Simulation summary

Hf on the Al site at the 180° domain boundary on the (21-30) plane in wurtzite AlN, inversion domain boundary (IDB*) stepping via migration of its kinks, kink spacing 2½ cells, -2% biaxial strain normal to the polar axis, q = +1, 81 Å² of wall per defect / HSE06 on r2SCAN+rVV10 geometries (remark: not checked against measurements; uncorrected for its images' field, which can attract the wall) / defect–domain-wall binding energy (positive = attractive) 0.022 eV / energy difference between the two domains (absolute value) 0.000 eV
vacancy of oxygen at the 180-degree domain wall on (100) in polar orthorhombic (Pca21) HfO₂, tetragonal order parameter of equal sign on both sides, polar layers in registry, charge q = +2, defect at (0.25, 0.25, 0.25) referred to the nonpolar parent cell, O site (CN 4), 51 Å² of wall per defect / r2SCAN+rVV10 (remark: not checked against measurements; the fixed cell favours places midway through a step; uncorrected for its images' field, which can attract the wall) / defect–domain-wall binding energy (positive = attractive) 0.304 eV
Al in place of Hf at the 180° domain wall on (010) in polar orthorhombic (Pca21) Hf0.5Zr0.5O2, with the tetragonal pattern reversed and the polar layers in register, which is locally Pbca, cations ordered in planes that alternate along c, at +1% biaxial strain across the polar axis, charge -1, defect at (0, 0, 0) of the non-polar parent's cell, one defect per 53 Å² of wall / PBEsol on r2SCAN+rVV10 geometries (remark: not checked against measurements; uncorrected for its images' field, which can attract the wall) / defect–domain-wall binding energy (positive = attractive) 0.001 eV / energy difference between the two domains (absolute value) 0.000 eV
Mg in place of Al paired with O in place of N at the 180° domain wall on (10-10) in wurtzite AlN, the zigzag inversion boundary IDB*, charge 0, defect at (0.333, 0.667, 0) and (-0.333, 0.333, 0) of the non-polar parent's cell, one defect per 93 Å² of wall / PBEsol on r2SCAN+rVV10 geometries (remark: not checked against measurements) / defect–domain-wall binding energy (positive = attractive) 0.203 eV / energy difference between the two domains (absolute value) 0.000 eV
substitutional Y on the Zr site with a paired O vacancy at the 180° domain boundary on the (010) plane in polar Pca2₁ ZrO₂, wall: tetragonal pattern retained and polar layers in register, charge: +1, defect positions: (0, 0, 0) and (-0.25, -0.25, 0.25) in nonpolar parent cell, site: O (CN 3), wall area per complex: 54 Å² / r2SCAN on r2SCAN+rVV10 geometries (remark: not checked against measurements; the wall slides freely from some places; uncorrected for its images' field, which can attract the wall) / defect–domain-wall binding energy (positive = attractive) 0.990 eV
Hf-site Si at the (011) head-to-tail 90° domain boundary in ferroelectric Pca21 HfO₂, twin domains related by (a,c,b), b and c interchanged, defect charge 0, site (0.5, 0.5, 0) of the nonpolar parent cell, 74 Å² of wall per defect / r2SCAN on r2SCAN+rVV10 geometries (remark: not checked against measurements; the wall slides freely from some places) / defect–domain-wall binding energy (positive = attractive) 1.015 eV
wurtzite AlN with a nitrogen vacancy at a 180° domain wall on the (10-10) plane, IDB* (zigzag) domain wall, total defect charge q = +1, one per 185 Å² of wall area / LDA on r2SCAN+rVV10 geometries (remark: not checked against measurements; uncorrected for its images' field, which can attract the wall) / defect–domain-wall binding energy (positive = attractive) 0.214 eV / energy difference between the two domains (absolute value) 0.000 eV
B_Al–Sc_Al complex at a (21-30)-oriented 180° domain wall in wurtzite-phase AlN, kinked IDB*, kink spacing 2½ cells, migrating by kink motion, charge state 0, defect at fractional coordinates (0.333, 0.667, 0) and (-0.333, 0.333, -0.5) of the nonpolar parent cell, one defect per 82 Å² of wall / PBEsol on r2SCAN+rVV10 geometries (remark: not checked against measurements) / defect–domain-wall binding energy (positive = attractive) 0.151 eV / energy difference between the two domains (absolute value) 0.083 eV
Y in place of Hf at the 180° domain wall on (010) in polar orthorhombic (Pca21) Hf0.5Zr0.5O2, with the tetragonal pattern kept and the polar layers in register, cations ordered in planes that alternate along c, at -2% biaxial strain across the polar axis, charge -1, defect at (0, 0, 0) of the non-polar parent's cell, one defect per 53 Å² of wall / LDA on r2SCAN+rVV10 geometries (remark: not checked against measurements; the periodic cell distorts the wall's potential step; a lower state, in which the wall leaves or distant rows reverse, isn't counted; uncorrected for its images' field, which can attract the wall) / defect–domain-wall binding energy (positive = attractive) 0.372 eV
Sn on the Al site at the 180° domain boundary on the (10-10) plane in wurtzite AlN, IDB* (zigzag) domain wall, total defect charge q = +1, one per 93 Å² of wall area / LDA on r2SCAN+rVV10 geometries (remark: not checked against measurements; uncorrected for its images' field, which can attract the wall) / defect–domain-wall binding energy (positive = attractive) 0.014 eV / energy difference between the two domains (absolute value) 0.000 eV
a vacancy of Ga paired with O in place of N at the 180° domain wall on (10-10) in wurtzite GaN, the zigzag inversion boundary IDB*, charge -2, defect at (0.333, 0.667, 0) and (-0.333, 0.333, 0) of the non-polar parent's cell, one defect per 99 Å² of wall / PBEsol on r2SCAN+rVV10 geometries (remark: not checked against measurements; uncorrected for its images' field, which can attract the wall) / defect–domain-wall binding energy (positive = attractive) 0.652 eV / energy difference between the two domains (absolute value) 0.000 eV
Ta on the Al site at the 180° domain boundary on the (21-30) plane in wurtzite AlN, kinked IDB*, kink spacing 2½ cells, migrating by kink motion, charge state +2, one defect per 82 Å² of wall / r2SCAN on r2SCAN+rVV10 geometries (remark: not checked against measurements; uncorrected for its images' field, which can attract the wall) / defect–domain-wall binding energy (positive = attractive) 0.098 eV / energy difference between the two domains (absolute value) 0.000 eV
substitutional nitrogen at the O site in the 180° polarization domain wall lying on (010) in Pca2_1 HfO₂, tetragonal order parameter of equal sign on both sides, polar layers in registry, charge q = -1, defect at (0.25, 0.25, 0.25) referred to the nonpolar parent cell, O site (CN 4), 53 Å² of wall per defect / PBEsol on r2SCAN+rVV10 geometries (remark: not checked against measurements; uncorrected for its images' field, which can attract the wall) / defect–domain-wall binding energy (positive = attractive) 0.004 eV / energy difference between the two domains (absolute value) 0.001 eV
Si in place of Zr at the 180° domain wall on (010) in polar orthorhombic (Pca21) ZrO2, with the tetragonal pattern reversed and the polar layers in register, which is locally Pbca, charge 0, defect at (0, 0, 0) of the non-polar parent's cell, one defect per 54 Å² of wall / r2SCAN+rVV10 (remark: not checked against measurements) / defect–domain-wall binding energy (positive = attractive) 0.012 eV / energy difference between the two domains (absolute value) 0.001 eV
Gd in place of Hf paired with a vacancy of O at the 180° domain wall on (010) in polar orthorhombic (Pca21) Hf0.5Zr0.5O2, with the tetragonal pattern kept and the polar layers in register, cations ordered in planes that alternate along c, charge +1, defect at (0, 0, 0) and (0.25, -0.25, 0.25) of the non-polar parent's cell, 3-fold O site, one defect per 53 Å² of wall / r2SCAN+rVV10 (remark: not checked against measurements; the wall slides freely from some places; the wall is held partway through a step, so it depends on the defects' spacing; uncorrected for its images' field, which can attract the wall) / defect–domain-wall binding energy (positive = attractive) 0.600 eV
substitutional nitrogen at the O site in the 180° polarization domain wall lying on (100) in Pca2_1 Hf₀.₅Zr₀.₅O₂, with the tetragonal pattern reversed and the polar layers in register, cations ordered in planes that alternate along c, charge -1, defect at (0.25, 0.75, 0.25) of the non-polar parent's cell, 3-fold O site, one defect per 51 Å² of wall / HSE06 on r2SCAN+rVV10 geometries (remark: not checked against measurements; the wall doesn't stay at some places; uncorrected for its images' field, which can attract the wall) / defect–domain-wall binding energy (positive = attractive) 0.031 eV
proton bound to O at the 180° domain wall on (11-20) in R3c LiTaO3, wall of Y type, charge +1, defect at (0.25, 0.625, 0.875) in the non-polar parent phase's rhombohedral cell, coverage of one defect per 81 Å² of wall / r2SCAN+rVV10 (remark: not checked against measurements; a deeper place may be missing; uncorrected for its images' field, which can attract the wall) / defect–domain-wall binding energy (positive = attractive) 0.090 eV
Zr in place of Ti at the 180° domain wall on (110) in tetragonal PbTiO3, with a and b clamped to SrTiO3, charge 0, defect at (0.5, 0.5, 0.5) of the non-polar parent's cell, one defect per 91 Å² of wall / r2SCAN+rVV10 (remark: not checked against measurements) / defect–domain-wall binding energy (positive = attractive) 0.088 eV / energy difference between the two domains (absolute value) 0.000 eV
substitutional lanthanum at the Hf site in the 180° polarization domain wall lying on (100) in Pca2_1 HfO₂, with the tetragonal pattern reversed and the polar layers in register, charge -1, defect at (0, 0, 0) of the non-polar parent's cell, one defect per 51 Å² of wall / HSE06 on r2SCAN+rVV10 geometries (remark: not checked against measurements; uncorrected for its images' field, which can attract the wall) / defect–domain-wall binding energy (positive = attractive) 0.427 eV / energy difference between the two domains (absolute value) 0.003 eV
paired Sc_Ga and O_N substituents at the 180° DW on (10-10) in wz-GaN, zigzag 180° wall of IDB* type, supercell charge +1, defect coordinates (0.333, 0.667, 0), (-0.333, 0.333, 0) in the cell of the non-polar parent, A = 99 Å² per defect / LDA on r2SCAN+rVV10 geometries (remark: not checked against measurements; uncorrected for its images' field, which can attract the wall) / defect–domain-wall binding energy (positive = attractive) 0.294 eV / energy difference between the two domains (absolute value) 0.000 eV
wurtzite AlN with a pair of Sc atoms on Al sites at the 180° domain wall on (10-10), zigzag 180° wall of IDB* type, supercell charge 0, defect coordinates (0.333, 0.667, 0), (-0.667, -0.333, 0) in the cell of the non-polar parent, A = 93 Å² per defect / r2SCAN+rVV10 (remark: not checked against measurements) / defect–domain-wall binding energy (positive = attractive) 0.062 eV / energy difference between the two domains (absolute value) 0.000 eV
vacancy of Pb paired with a vacancy of O at the head-to-tail 90° domain wall on (101) in tetragonal PbTiO3, charge 0, defect at (0, 0, 0) and (-0.5, 0, -0.5) of the non-polar parent's cell, one defect per 89 Å² of wall / HSE06 on r2SCAN+rVV10 geometries (remark: not checked against measurements) / defect–domain-wall binding energy (positive = attractive) 0.295 eV / energy difference between the two domains (absolute value) 0.012 eV
Mn_Ti substitutional defect at the 180° DW on (100) in tetragonal PbTiO₃, pseudomorphic to SrTiO₃, q = 0, defect coordinates (0.5, 0.5, 0.5) referred to the non-polar parent structure, defect coverage of one per 65 Å² of wall / PBEsol on r2SCAN+rVV10 geometries (remark: not checked against measurements) / defect–domain-wall binding energy (positive = attractive) 0.105 eV / energy difference between the two domains (absolute value) 0.001 eV
vacancy of oxygen at the 180-degree domain wall on (010) in polar orthorhombic (Pca21) Hf₀.₅Zr₀.₅O₂, with the tetragonal pattern reversed and the polar layers in register, which is locally Pbca, cations ordered in planes that alternate along c, at +1% biaxial strain across the polar axis, charge +2, defect at (0.25, 0.75, 0.25) of the non-polar parent's cell, 3-fold O site, one defect per 53 Å² of wall / HSE06 on r2SCAN+rVV10 geometries (remark: not checked against measurements; uncorrected for its images' field, which can attract the wall) / defect–domain-wall binding energy (positive = attractive) -0.001 eV / energy difference between the two domains (absolute value) 0.000 eV